With r2SCAN meta-GGA, we obtain for an O atom (neighbours Ga at 1.91 Å (which has 4 O), Zn at 2.10 Å (4 O), Zn at 2.17 Å (4 O), In at 2.26 Å (5 O); 2.95 Å from the defect) at interstitial H (charge -1; as H on metal; nearest metals Zn at 1.7 Å, Zn at 1.8 Å, Zn at 1.9 Å, Ga at 3.5 Å and In at 3.5 Å) in amorphous 2:1:3 indium-gallium-zinc oxide (remark: such values missed their lab check; a learned potential made the glass; usually not the lowest form at this charge; includes a lasting rearrangement of the glass; the sign means little, as η is near 1) a nuclear quadrupole coupling constant C_Q of ¹⁷O of -3.48 MHz and an electric field gradient asymmetry parameter of 0.87.
With r2SCAN meta-GGA, we obtain for an O atom (neighbours Ga at 1.88 Å (which has 4 O), Ga at 2.01 Å (4 O), Zn at 2.07 Å (4 O), In at 2.24 Å (5 O); 2.52 Å from the defect) at an O vacancy (charge +2; the missing O was bonded to 2 Ga and 1 Zn; nearest metals Ga at 1.8 Å, Zn at 1.9 Å, Ga at 2.7 Å, Ga at 2.7 Å and Ga at 3.4 Å) in amorphous In-Ga-Zn oxide (In:Ga:Zn = 2:1:1) (remark: not checked against measurements; a learned potential made the glass; without the cell's charged background, about 0.2 eV higher per unit of positive charge; with the core hole its sign may differ) an O 1s binding energy shift in the initial-state approximation, relative to the O mean in the pristine film of 1.04 eV and an initial-state O 1s core-level shift (CLS) from the same atom's binding energy in the pristine structure of 1.07 eV.
With RPBE//r2SCAN+rVV10, we obtain for the reaction AlCl3 → AlCl2* + Cl* (dissociative adsorption) on bare Cu(111) surface (surface supercell of 0.88 nm²) (remark: not checked against measurements) a binding energy before reaction (negative if bound) of -0.18 eV and a reaction energy ΔE, separated reactants → product of 0.00 eV.
Calculations on subsurface Cl_i in IrSi(011) (Si termination) (a, b, c labelled so that b < a < c, 1.3 Cl atoms per square nanometre, most stable site 2.15 to 4.3 Å beneath the surface) with rev-vdW-DF2 (remark: this method missed its lab check on pure metals; a whole plane shifted sideways, so it may depend on the slab's size; metastable, as a structure with a displaced host atom lies lower) yield a solution energy E_sol of Cl relative to HCl(g) − ½ H2(g) (E_sol < 0 exothermic) of 4.56 eV and an energy with respect to surface-adsorbed Cl of 5.93 eV.
With DD-PBE0 on HSE06 geometries, we obtain for a substitutional aluminum impurity at the zirconium site next to a substitutional fluorine impurity at the oxygen site in ZrHfO4 (Pc) (polar orthorhombic phase, Hf and Zr in alternate (001) planes, charge +1, spin 1/2, on the O site with 2 Hf and 1 Zr at a mean 2.11 Å, about C1 symmetry, nucleus: Hf with 7 O at 2.02 to 2.30 Å, 2.3 Å from the atom with the most spin) (remark: a lower, rearranged state exists; the isotropic part lacks core polarization) a ¹⁷⁷Hf Fermi contact hyperfine interaction of -8.74 MHz and a ¹⁷⁷Hf anisotropic hyperfine parameter b (A∥ = a + 2b) of -0.21 MHz.
With r2SCAN on HSE06 geometries, we obtain for a substitutional copper impurity at the lanthanum site in hexagonal La2O3 (charge +2, spin 1, about C1 symmetry, nucleus: Cu with 4 O at 1.84 to 1.88 Å and 2 La at 3.21 to 3.22 Å, part of the defect, 3.66 Å from the atom with the most spin) (remark: not checked against measurements; a lower, rearranged state exists) a CQ(⁶³Cu) of 58.3 MHz.
Calculations on Ga on Si's site next to Te on Si's site in diamond cubic Si (Fd-3m) (charge 0, spin 1/2, about C3v symmetry, nucleus: Si with 4 Si at 2.36 Å, 4.48 Å from the atom with the most spin, mean of 3 alike, the higher in isotropic coupling's size of 2 such) with PBEsol on HSE06 geometries (remark: the cell is far too small for this state; sensitive to the k-mesh; the isotropic part lacks core polarization) yield a Fermi-contact hyperfine coupling a for silicon-29 of -24.8 MHz and a ²⁹Si anisotropic hyperfine parameter b (with A∥ = a + 2b) of 0.05 MHz.
With HSE06 ΔSCF, we obtain for an O atom (bonded to 3 Al at 1.76 to 1.84 Å; 2.2 Å from the defect's centre; 3.6 Å into the amorphous Al2O3 from the interface) at an O vacancy (charge 0; 5.1 Å into the amorphous Al2O3 from the interface) in a stack of a-Al2O3/a-InGaZn4O7 stack (remark: atoms' shifts narrowly missed their lab check; one small model of the interface) an O 1s core-level shift with respect to the mean binding energy in the interior of a-Al2O3 without the defect of 0.22 eV.
Calculations on gaseous P(SiH3) (name: (silyl)phosphorus) with G0W0@ωB97X-D3(BJ)//ωB97X-D3(BJ) (remark: not checked against measurements) yield a negative of the energy of occupied level 1 relative to vacuum, counted from the highest, degenerate levels grouped of 9.8 eV, a negative of the energy of occupied level 2 relative to vacuum, counted from the highest, degenerate levels grouped of 10.2 eV, a negative of the energy of occupied level 3 relative to vacuum, counted from the highest, degenerate levels grouped of 11.0 eV, a negative of the energy of occupied level 4 relative to vacuum, counted from the highest, degenerate levels grouped of 12.8 eV, a negative of the energy of occupied level 5 relative to vacuum, counted from the highest, degenerate levels grouped of 13.1 eV and a negative of the energy of occupied level 6 relative to vacuum, counted from the highest, degenerate levels grouped of 16.2 eV.
Calculations on a Zn atom (bonded to 4 O; 3.31 Å from the defect) at an O vacancy (charge +2; the missing O was bonded to 2 In and 2 Zn; nearest metals Zn at 1.7 Å, In at 2.2 Å, In at 2.3 Å, Zn at 2.9 Å and Zn at 3.2 Å) in amorphous In-Zn oxide (In:Zn = 1:2) with LAK on r2SCAN geometries (remark: such values missed their lab check; a learned potential made the glass) yield a ⁶⁷Zn quadrupolar coupling constant C_Q of 25.8 MHz.
Calculations on the reaction N-H* + SiH3(NsBu2) → N-SiH3* + HNsBu2 (first ligand exchange; NsBu2 = di-sec-butylamido) on β-Si3N4(0001) (NH2: 6.0/nm², NH: 6.0/nm²) (simulation cell of area 1.50 nm²) with rev-vdW-DF2//r2SCAN+rVV10 (remark: r2SCAN+rVV10 missed its lab check on barriers) yield a ΔE‡ relative to the adsorbed reactants of 1.31 eV, a transition-state energy relative to the separated reactants of 0.78 eV, an E(TS) − E(adsorbed products) of 1.35 eV and an overall energy barrier including desorption (largest rise from any state to a subsequent one) of 1.31 eV.
With optB88-vdW//rev-vdW-DF2, we obtain for AlH3(N(CH3)3)* → AlH3* + N(CH3)3* on Al/Ru-terminated RuAl(110) (remark: the same calculation in rev-vdW-DF2 missed its lab check; it probably has a faster way to split) an ETS − EIS, with the adsorbed reactant as initial state of 0.71 eV and an ETS − E(gas-phase reactant) of -2.86 eV.